Ti3SnO8 in P2 | r2SCAN+U+rVV10 | shear modulus 96 GPa | Young's modulus 251 GPa
HfCrSi in Pnma, no spin | r²SCAN | shear modulus 109 GPa | Young's modulus 273 GPa
ZrVF6 in Fm-3m | r2SCAN+U | shear modulus 35 GPa | Young's modulus 92 GPa
palmierite-type Sr3V2O8 | r2SCAN+rVV10 | shear modulus 42 GPa | Young's modulus 110 GPa
Cu3SiO4 in Cmme | r²SCAN | shear modulus 31 GPa | Young's modulus 85 GPa
K3AlO3 in C2/m | r²SCAN | shear modulus 17 GPa | Young's modulus 46 GPa
Cu2NiTeO6 in I212121 | r2SCAN+U+rVV10 | shear modulus 66 GPa | Young's modulus 176 GPa
Sr2AuSb in Fm-3m | r²SCAN | shear modulus 24 GPa | Young's modulus 60 GPa